cubic ZnS(110)/trigonal Sm$_{2}$O$_{2}$Se(01-11) interface; r²SCAN+rVV10; work of separation: 0.569 J/m^2; minimum interfacial distance: 2.05 Å; interface dipole Δ: 0.912 eV
Ta$_{2}$YN$_{4}$ (Cmcm, #63); r²SCAN; magnetization M: 0.00 μB/atom
cubic SrO(100)/cubic La$_{2}$Zr$_{2}$O$_{7}$(110) heterojunction; r²SCAN+rVV10 with HSE06 band edges; ΔE$_{v}$ (SrO relative to La$_{2}$Zr$_{2}$O$_{7}$): 0.618 eV; ΔE$_{c}$ (SrO relative to La$_{2}$Zr$_{2}$O$_{7}$): -0.154 eV
hexagonal TaB$_{2}$(0001)/4H SiC(0001)A; r²SCAN+rVV10 with HSE06 band edges (remark: this method failed a lab check: a barrier's change between two metals on one substrate); E$_{c}$ − E$_{F}$ at the interface: 1.62 eV; E$_{F}$ − E$_{v}$ at the interface: 1.52 eV
cubic ThP(100)/tetragonal BaWO$_{4}$(001); r²SCAN+rVV10 with HSE06 band edges (remark: this method failed a lab check: a barrier's change between two metals on one substrate); E$_{c}$ − E$_{F}$ at the interface: 0.984 eV; E$_{F}$ − E$_{v}$ at the interface: 5.23 eV
trigonal Ag$_{2}$F(10-10)/tetragonal ZnF$_{2}$(110) interface, coincidence cell 2; r²SCAN+rVV10; minimum interfacial distance: 1.94 Å; interface dipole Δ: -0.598 eV
1L-PtO$_{2}$/1L-CdI$_{2}$; r²SCAN+rVV10 with HSE06 band edges; ΔE$_{c}$ (PtO$_{2}$ relative to CdI$_{2}$): -1.16 eV
cubic KZnF$_{3}$(100)/tetragonal BaSrTi$_{2}$O$_{6}$(110) [perovskite (100)] interface; r²SCAN+rVV10; work of separation: 1.97 J/m^2; minimum interfacial distance: 1.98 Å; interface dipole Δ: 1.99 eV
LiTaO$_{3}$(10−10)/Ta(110) interface; r²SCAN+rVV10 with HSE06 band edges; E$_{c}$ − E$_{F}$ at the interface: 0.753 eV
InAs/In0.375Al0.625As0.875Sb0.125 on InAs(001); HSE06 with spin–orbit coupling; ΔE$_{c}$ (In$_{0.375}$Al$_{0.625}$As$_{0.875}$Sb$_{0.125}$ relative to InAs): 0.748 eV; ΔE$_{v}$ (InAs relative to In$_{0.375}$Al$_{0.625}$As$_{0.875}$Sb$_{0.125}$): -0.0149 eV; calculated energy gap of InAs: 0.300 eV; calculated energy gap of In$_{0.375}$Al$_{0.625}$As$_{0.875}$Sb$_{0.125}$: 1.03 eV
In0.1875Ga0.8125As0.0625Sb0.9375/In0.3125Al0.5625Ga0.125As0.5625Sb0.4375 on GaSb(001); HSE06 with spin–orbit coupling; ΔE$_{c}$ (In$_{0.3125}$Al$_{0.5625}$Ga$_{0.125}$As$_{0.5625}$Sb$_{0.4375}$ relative to In$_{0.1875}$Ga$_{0.8125}$As$_{0.0625}$Sb$_{0.9375}$): 0.169 eV; ΔE$_{v}$ (In$_{0.1875}$Ga$_{0.8125}$As$_{0.0625}$Sb$_{0.9375}$ relative to In$_{0.3125}$Al$_{0.5625}$Ga$_{0.125}$As$_{0.5625}$Sb$_{0.4375}$): 0.473 eV; calculated energy gap of In$_{0.1875}$Ga$_{0.8125}$As$_{0.0625}$Sb$_{0.9375}$: 0.380 eV; calculated energy gap of In$_{0.3125}$Al$_{0.5625}$Ga$_{0.125}$As$_{0.5625}$Sb$_{0.4375}$: 1.02 eV
Fm-3m Co(100) on F-43m ZnS(100); r²SCAN+rVV10 (remark: this method failed a lab check: work of separation); work of separation: 2.06 J/m^2